{"formula": "low quartz (SiO2)", "case": "complex formed by a boron-on-silicon substitution and an aluminum-on-silicon substitution, lowest-energy structure taken separately for each charge", "xc": "r2SCAN", "remark": "the pair may not be bound; not checked against measurements", "relaxation volume in charge state -2 with the Fermi level at the valence band maximum [Å3]": -4.4, "Ω_rel for q = -2 with EF at the conduction-band minimum [Å3]": -34.3, "linear strain dependence of the formation energy under in-plane biaxial tension on (001), defect charge -2, Fermi level pinned at the valence band edge [meV/%]": 0, "rate of change of the formation energy with uniaxial-stress tensile strain along [100], q = -2, Fermi energy at the valence band edge, lowest value over orientations [meV/%]": -23, "maximum strain derivative of the defect formation energy over orientations, uniaxial tension along [100], charge state -2, Fermi level at the VBM [meV/%]": 24}
{"formula": "hexagonal GaN", "case": "complex formed by interstitial nitrogen and a silicon-on-gallium substitution, charge +1, Cs symmetry, local vibrational mode: the 4th highest of 11", "xc": "r2SCAN", "remark": "may lie within the host's longitudinal optical band", "harmonic wavenumber ν̃ [1/cm]": 778, "ω_harm (defect ²⁸Si → ³⁰Si) [1/cm]": 775}
{"formula": "alpha-Al2O3", "sg": "R-3c, no. 167", "case": "complex formed by a zinc-on-aluminum substitution and a carbon-on-aluminum substitution, charge -1, spin 1/2, about C1 symmetry, nucleus: Al with 6 O at 1.75 to 2.06 Å, 3.1 Å from the atom with the most spin", "xc": "PBEsol on HSE06 geometries", "e²qQ/h of ²⁷Al [MHz]": -7.67, "net unpaired spin inside the atomic Voronoi polyhedron [electrons]": 0.011}
{"formula": "wurtzite AlN", "sg": "P63mc", "case": "Zr on Al's site, charge -1, spin 1, about C3v symmetry, nucleus: Al with 4 N at 1.89 to 1.92 Å, 4.58 Å from the atom with the most spin", "xc": "HSE06", "e²qQ/h of ²⁷Al [MHz]": 2.77, "asymmetry of the EFG tensor": 0.00, "net unpaired spin inside the atomic Voronoi polyhedron [electrons]": 0.011, "Ns↑ − Ns↓ in the atom's PAW sphere [electrons]": -0.001, "d-projected spin magnetization within the atom's PAW sphere [electrons]": 0.003}
{"formula": "C-type Y2O3", "case": "complex formed by a nitrogen-on-oxygen substitution and a germanium-on-yttrium substitution, charge +1, spin 1/2, on the Y site with 6 O at a mean 2.28 Å, about C1 symmetry, nucleus: O with 1 Ge at 1.83 Å and 3 Y at 2.38 to 2.48 Å, 2.84 Å from the atom with the most spin", "xc": "r2SCAN on HSE06 geometries", "nuclear quadrupole coupling constant of ¹⁷O [MHz]": -4.81, "net unpaired spin inside the atomic Voronoi polyhedron [electrons]": 0.022}
{"formula": "isolated Ir_ad on Pt(111) (biaxial tension, ε = 3%)", "xc": "PBEsol", "remark": "functionals disagree on its spin", "energy change on exchange with a top-layer atom [eV]": -0.595}
{"formula": "reaction Sc(Me-amd)Cp2* → ScCp2* + Me-amd* on Al/Sc-terminated Al3Sc(111) precovered with 10.3 Sc per nm²", "case": "2.03 nm² cell, Me-amd: N,N'-dimethylacetamidinate", "xc": "r2SCAN+rVV10//rev-vdW-DF2", "remark": "the same calculation in rev-vdW-DF2 missed its lab check on clean surfaces' barriers; may include the slab's own magnetism; the program warned about an electronic state; an adsorbate's ring lies on the surface, and has nearly left its metal; an adsorbed state may be short-lived; it may split as it lands; the barrier may be far too high, as the path may not begin at the reactant's lowest pose", "activation energy from the adsorbed reactant [eV]": 0.97}
{"formula": "amorphous phase of In-Ga-Zn-O with 1:2:1 cation stoichiometry", "case": "O atom (bonded to 1 In, 2 Ga and 1 Zn; 3.70 Å from the defect) at an O vacancy (charge +2; the missing O was bonded to 2 Ga and 1 Zn; nearest metals Ga at 2.5 Å, Zn at 2.7 Å, Ga at 2.7 Å, Ga at 2.9 Å and Ga at 3.1 Å)", "xc": "r2SCAN", "remark": "such values missed their lab check; a learned potential made the glass", "electric quadrupole coupling constant C_Q of the O-17 nucleus [MHz]": 1.43, "asymmetry ηQ of the quadrupole coupling tensor": 0.63}